| crystal | space group | system | method | result |
|---|---|---|---|---|
| Ca2Pd2Al4SiGe | Amm2, no. 38 | - | PBEsol | volume 18.5 Å³/atom |
| rock-salt ZrC | Fm-3m, no. 225 | Ge-on-C substitution (Ge_C), 1 out of 16 | r2SCAN | density of states within about 0.4 eV of the Fermi level 0.149 states/eV per atom |